Task: estimate the scalar-relativistic r2SCAN result for an isolated pair of neutral Nb and W atoms (lowest electronic state found, classical scattering by the repulsive part of the potential, W striking Nb at rest, by laboratory energy) (remark: not checked against measurements).
Answer: nuclear stopping cross section (at 298 eV) 618 eV Å², nuclear stopping cross section (at 894 eV) 1270 eV Å², nuclear stopping cross section (at 2979 eV) 2510 eV Å² and nuclear stopping cross section (at 8936 eV) 4220 eV Å²

Task: estimate the scalar-relativistic r2SCAN result for a neutral Fe atom interacting with a neutral Sb atom in vacuum (projectile: Fe, target: Sb at rest, energy: lab frame, scattering: classical, potential: repulsive part, state: lowest found) (remark: not checked against measurements).
Answer: nuclear stopping cross section (at 146 eV) 280 eV Å², nuclear stopping cross section (at 438 eV) 526 eV Å², nuclear stopping cross section (at 1459 eV) 930 eV Å² and nuclear stopping cross section (at 4376 eV) 1480 eV Å²

Task: estimate the scalar-relativistic r2SCAN result for an isolated pair of neutral Tc and W atoms (lowest electronic state found, classical scattering by the repulsive part of the potential, W striking Tc at rest, by laboratory energy) (remark: not checked against measurements).
Answer: nuclear stopping cross section (at 288 eV) 604 eV Å², nuclear stopping cross section (at 863 eV) 1250 eV Å², nuclear stopping cross section (at 2878 eV) 2500 eV Å² and nuclear stopping cross section (at 8633 eV) 4230 eV Å²

Task: estimate the scalar-relativistic r2SCAN result for a neutral Be atom interacting with a neutral Mg atom in vacuum (projectile: Be, target: Mg at rest, energy: lab frame, scattering: classical, potential: repulsive part, state: lowest found) (remark: not checked against measurements).
Answer: nuclear stopping cross section (at 137 eV) 79.1 eV Å², nuclear stopping cross section (at 411 eV) 114 eV Å², nuclear stopping cross section (at 1371 eV) 133 eV Å² and nuclear stopping cross section (at 4112 eV) 124 eV Å²

Task: estimate the scalar-relativistic r2SCAN result for a neutral Ne atom interacting with a neutral P atom in vacuum (projectile: P, target: Ne at rest, energy: lab frame, scattering: classical, potential: repulsive part, state: lowest found) (remark: not checked against measurements).
Answer: nuclear stopping cross section (at 253 eV) 267 eV Å², nuclear stopping cross section (at 760 eV) 468 eV Å², nuclear stopping cross section (at 2535 eV) 662 eV Å² and nuclear stopping cross section (at 7605 eV) 789 eV Å²

Q: What does scalar-relativistic r2SCAN give for a neutral F atom interacting with a neutral Ne atom in vacuum (projectile: F, target: Ne at rest, energy: lab frame, scattering: classical, potential: repulsive part, state: lowest found) (remark: not checked against measurements)?
A: The nuclear stopping cross section (at 194 eV) is 157 eV Å², the nuclear stopping cross section (at 582 eV) is 251 eV Å², the nuclear stopping cross section (at 1941 eV) is 371 eV Å² and the nuclear stopping cross section (at 5824 eV) is 415 eV Å².

Task: estimate the scalar-relativistic r2SCAN result for an isolated pair of neutral Ca and Xe atoms (lowest electronic state found, classical scattering by the repulsive part of the potential, Ca striking Xe at rest, by laboratory energy) (remark: not checked against measurements).
Answer: nuclear stopping cross section (at 131 eV) 247 eV Å², nuclear stopping cross section (at 392 eV) 427 eV Å², nuclear stopping cross section (at 1305 eV) 693 eV Å² and nuclear stopping cross section (at 3916 eV) 1030 eV Å²

Task: estimate the scalar-relativistic r2SCAN result for an isolated pair of neutral Sb and Ba atoms (lowest electronic state found, classical scattering by the repulsive part of the potential, Ba striking Sb at rest, by laboratory energy) (remark: not checked against measurements).
Answer: nuclear stopping cross section (at 213 eV) 671 eV Å², nuclear stopping cross section (at 638 eV) 1240 eV Å², nuclear stopping cross section (at 2128 eV) 2280 eV Å² and nuclear stopping cross section (at 6384 eV) 3630 eV Å²